DFT results

formula  symmetry  system  method  remark  result
Al₁₂Pd₇  Cm  -  r2SCAN meta-GGA  -  magnetic moment 0.00 μB/atom
GaNZr₃  Cmcm  (130) surface plane  r2SCAN meta-GGA  on (130), O nearest to Zr, H to Ga  barrier to splitting adsorbed H2O in r2SCAN 0.42 eV; transition-state energy for splitting H2O in r2SCAN -0.58 eV
Li2(NH3)2Te  P-3m1  -  vdW-DF3-opt2  -  formation energy -0.50 eV/atom
GaIn₂N₄Sc  Pmn2₁  neutral v_Ga center, Ga-rich growth conditions  r2SCAN meta-GGA  -  formation energy 7.36 eV
Ba₂MgTe₃  Pnma  (001) surface plane  HSE06, as a correction to r2SCAN+rVV10  from the mean of two faces 0.8 eV apart  ionisation energy by HSE06 at the most stable face 5.04 eV; electron affinity by HSE06 2.79 eV
Al₂₁LaNa₂NiO₃₅  P1̄  -  r2SCAN meta-GGA  -  density 3.73 g/cm³; energy above competing phases 37 meV/atom; cohesive energy 6.25 eV/atom
O₂W₅Y₂  I4/mmm  -  r2SCAN+rVV10  -  calculated band gap 0.00 eV
Se₄Te₂W₃  Cmcm  -  r2SCAN meta-GGA  -  density 8.73 g/cm³; energy above competing phases 21 meV/atom; cohesive energy 4.71 eV/atom
Hf3TaFe8  P3m1  -  r2SCAN meta-GGA  -  formation energy -0.20 eV/atom
Ga₂InTe₃  C2/m  -  r2SCAN+rVV10  -  density 5.03 g/cm³; energy above competing phases 34 meV/atom; cohesive energy 3.08 eV/atom
AlNiSc  P6̄2m  -  r2SCAN meta-GGA  -  bulk modulus 117 GPa
Bi₆S₅Se₂Te₄Zn₂  P3̄m1  neutral v_Zn center, Zn-rich growth conditions  r2SCAN+rVV10  -  formation energy 2.99 eV